Calculated properties

Within HSE06 on r2SCAN geometries, the nearest metal to an H on metal at an O vacancy holding two H (charge 0) in amorphous In-Ga oxide (In:Ga = 3:1) (remark: such values missed their lab check; a learned potential made the glass) is found to have a size of the quadrupole coupling C_Q of ⁷¹Ga (mean over 9 sites where that is Ga) of 22.0 MHz, a size of the quadrupole coupling C_Q of ⁷¹Ga (lowest of 9 sites where that is Ga) of 12.5 MHz, a size of the quadrupole coupling C_Q of ⁷¹Ga (highest of 9 sites where that is Ga) of 35.0 MHz, a scatter (1σ) of the size of the quadrupole coupling C_Q of ⁷¹Ga (over 9 sites where that is Ga) of 8.3 MHz, a size of the quadrupole coupling C_Q of ⁷¹Ga (mean over the 6 sites where it's bonded to 3 O and 1 H) of 20.3 MHz and a size of the quadrupole coupling C_Q of ⁷¹Ga (mean over the 3 sites where it's bonded to 4 O and 1 H) of 25.3 MHz.
A metal with a share of the trapped electrons at interstitial H (charge -1; with two electrons trapped on metals) in amorphous-phase Ga₂O₃ was studied in LAK on r2SCAN geometries (remark: such values missed their lab check; a learned potential made the glass; some sites may ionize in a larger cell; most sites include a lasting rearrangement of the glass), where its size of the quadrupole coupling C_Q of ⁷¹Ga (mean over 60 sites where that is Ga) equals 26.7 MHz, its size of the quadrupole coupling C_Q of ⁷¹Ga (lowest of 60 sites where that is Ga) equals 10.1 MHz, its size of the quadrupole coupling C_Q of ⁷¹Ga (highest of 60 sites where that is Ga) equals 47.6 MHz, its scatter (1σ) of the size of the quadrupole coupling C_Q of ⁷¹Ga (over 60 sites where that is Ga) equals 6.4 MHz, its size of the quadrupole coupling C_Q of ⁷¹Ga (mean over the 45 sites where it's bonded to 3 O) equals 26.9 MHz and its size of the quadrupole coupling C_Q of ⁷¹Ga (mean over the 14 sites where it's bonded to 4 O) equals 24.4 MHz.